Simulation summary

[DFT (PBEsol)] Cs2POF5 (I4mm, no. 107) (remark: doubtful): directionally averaged hole effective mass (harmonic mean) = 3.303 m0
[rVV10] N4S5 (P2_1, no. 4) (remark: doubtful): directionally averaged hole effective mass (harmonic mean) = 1.958 m0
[DFT (PBEsol)] ScPtP (F-43m, no. 216) (remark: doubtful: the gap is so narrow that the bands may be inverted): directionally averaged hole effective mass (harmonic mean) = 0.117 m0
[DFT (r2SCAN)] CsKBr2 (Fm-3m): directionally averaged hole effective mass (harmonic mean) = 1.271 m0